First-principles data

We ran r²SCAN on HSE06 geometries on antisite nitrogen on the boron sublattice in h-boron nitride (at the measured lattice, charge -1, spin 1/2, about Cs symmetry, nucleus: B with 3 N at 1.42 to 1.45 Å, 5.25 Å from the atom with the most spin, mean of 2 alike) (remark: a lower, rearranged state exists) and found that its quadrupole coupling eQVzz/h of ¹¹B is 3.73 MHz and its net spin on the atom (in its Voronoi cell) is 0.003 electrons.
When a beryllium–boron defect pair (Be(Si)–B(C)) in 4H-silicon carbide (4H polytype, charge -2, spin 1/2, on the hexagonal site of Si and the quasi-cubic site of C, about Cs symmetry, nucleus: B with 3 Si at 1.91 Å and 1 Be at 2.12 Å, part of the defect and with the most spin) is calculated with HSE06 hybrid DFT, the quadrupole coupling eQVzz/h of ¹¹B is 2.19 MHz, the field-gradient asymmetry η is 0.04, the net spin on the atom (in its Voronoi cell) is 0.493 electrons, the net s spin on the atom (in its PAW sphere) is 0.025 electrons and the net p spin on the atom (in its PAW sphere) is 0.252 electrons.